DFT results

At the r2SCAN level, 4H-SiC (P63mc) with Tl on 6.25% of the Si sites (3.0×10²¹ cm⁻³) (periodic array of neutral dopants, site beside 4 C (hexagonal), at the undoped r2SCAN lattice, site symmetry 3m, no spin-orbit coupling) (remark: not checked against measurements; another form is close in energy, and other methods may prefer it; its carriers are neither clearly free nor bound; the conduction band edge is ill-defined) shows a shift on doping of the fourth-lowest level into which the conduction band edge splits (minority spin) of 0.740 eV and a spectral weight of the fourth-lowest level into which the conduction band edge splits (minority spin) of 10 %.
According to LAK on r2SCAN geometries, 3.0×10²¹ cm⁻³ Pb-doped SiC (polytype 4H, P63mc, Si-site dopant fraction 6.25%) (charge-neutral periodic doping, hexagonal site bonded to 4 carbon atoms, cell fixed to the undoped r2SCAN lattice, dopant site symmetry 3m, no spin-orbit interaction) (remark: not checked against measurements; another form is close in energy, and other methods may prefer it) has a shift of the fourth-lowest sublevel of the split conduction band minimum upon doping of 0.503 eV and a relative spectral weight of the fourth-lowest level of the split CB edge of 10 %.